DFT results

[RPBE on rescaled rev-vdW-DF2 geometries] a layer of atomic O on the Pd(111) surface, 15.1 O atoms/nm² (remark: the same calculation in rev-vdW-DF2 missed its lab check on pure metals; metastable, as a structure with a displaced host atom lies over 1 eV lower): mean adsorption energy per O atom, O taken from gaseous H2O minus H2, negative if exothermic = 2.38 eV